## C19H18N2 (P-1)
r2SCAN+rVV10 results
E(VB) − E(VB−1): 0.03 eV

## Ca3Ag11 (Immm)
DFT-r2SCAN results
reflectance (λ = 450 nm): 73 %
reflectance (λ = 550 nm): 78 %
reflectance (λ = 633 nm): 80 %
reflectance (λ = 650 nm): 81 %

## AlSbO3 (P212121)
r2SCAN+rVV10 results
compression modulus: 36 GPa

## CuNi4Mg (F-43m)
DFT-r2SCAN results
Re(ε) at 633 nm: -10
imaginary part of the relative permittivity at 633 nm: 17